Computed values

Crystal, Symmetry, System, Theory, Remark, Result
cubic Rb2TiF6, Fm-3m, holes, r2SCAN+SOC, "The holes are so heavy that they may hop rather than move in bands, which the calculation assumes", thermopower S with 1e+18 carriers/cm³ at 300 K 856 μV/K; thermopower S with 1e+19 carriers/cm³ at 300 K 657 μV/K; thermopower S with 1e+20 carriers/cm³ at 300 K 459 μV/K; thermopower S with 1e+21 carriers/cm³ at 300 K 260 μV/K
gamma-magnesium orthosilicate, -, free carriers (electrons), r2SCAN+SOC, -, thermopower S with 1e+18 carriers/cm³ at 300 K -377 μV/K; thermopower S with 1e+19 carriers/cm³ at 300 K -189 μV/K; thermopower S with 1e+20 carriers/cm³ at 300 K -56 μV/K